DFT results

Formula & Space group & Case & Functional & Largest S–ligand distance in the first coordination shell [Å] & Lattice strain Δd/d0 of the (100) planes [%] \\
\hline
C₄N₅S₃ & P1̄ & +1% biaxial strain in the (100) plane & r²SCAN+D3(BJ) & 1.726 & -0.867 \\